DFT results

We ran r²SCAN on HSE06 geometries on a Ge dopant on an Al site in wurtzite aluminium nitride (P6$_3$mc) (charge 0, spin 1/2, about Cs symmetry, nucleus: N with 3 Al at 1.86 to 1.90 Å and 1 Ge at 1.99 Å, 1.99 Å from the atom with the most spin, mean of 2 alike) (remark: this charge is never the stable one; in a test radical the isotropic part was over 25% off the all-electron value) and found that its isotropic ¹⁴N hyperfine coupling a is 83.0 MHz and its axial ¹⁴N hyperfine coupling b (A∥ = a + 2b) is 6.82 MHz.
We ran PBEsol on HSE06 geometries on an As dopant on a N site paired with a N-site vacancy in wurtzite gallium mononitride (P6$_3$mc) (charge 0, spin 1/2, about Cs symmetry, nucleus: N with 4 Ga at 1.92 to 1.97 Å, 4.7 Å from the atom with the most spin) and found that its isotropic ¹⁴N hyperfine coupling a is 27.1 MHz, its axial ¹⁴N hyperfine coupling b (A∥ = a + 2b) is 3.50 MHz, its quadrupole coupling eQVzz/h of ¹⁴N is -0.15 MHz and its net spin on the atom (in its Voronoi cell) is 0.077 electrons.
We ran DD-PBE0 on HSE06 geometries on a Fe dopant on a Si site in beta-trisilicon tetranitride (charge 0, spin 2, about Cs symmetry, nucleus: N with 2 Si at 1.70 to 1.71 Å and 1 Fe at 1.86 Å, 1.86 Å from the atom with the most spin, mean of 2 alike) (remark: the ground state is unsure) and found that its isotropic ¹⁴N hyperfine coupling a is 5.89 MHz, its axial ¹⁴N hyperfine coupling b (A∥ = a + 2b) is 1.44 MHz, its quadrupole coupling eQVzz/h of ¹⁴N is -0.85 MHz and its net spin on the atom (in its Voronoi cell) is 0.142 electrons.
We ran PBEsol on HSE06 geometries on a C dopant on a B site in h-boron nitride (at the measured lattice, charge 0, spin 1/2, about C3v symmetry, nucleus: N with 3 B at 1.44 to 1.45 Å, 2.89 Å from the atom with the most spin, mean of 3 alike) and found that its isotropic ¹⁴N hyperfine coupling a is -0.33 MHz, its axial ¹⁴N hyperfine coupling b (A∥ = a + 2b) is 0.73 MHz, its quadrupole coupling eQVzz/h of ¹⁴N is 0.07 MHz and its net spin on the atom (in its Voronoi cell) is 0.013 electrons.
We ran PBEsol on HSE06 geometries on a N dopant on an O site paired with an Al-site vacancy in sapphire (aluminum(III) oxide) (charge -3, spin 1/2, about C1 symmetry, nucleus: N with 3 Al at 1.82 to 1.89 Å, part of the defect and with the most spin) and found that its isotropic ¹⁴N hyperfine coupling a is 18.5 MHz, its axial ¹⁴N hyperfine coupling b (A∥ = a + 2b) is 37.6 MHz, its quadrupole coupling eQVzz/h of ¹⁴N is 5.86 MHz and its net spin on the atom (in its Voronoi cell) is 0.822 electrons.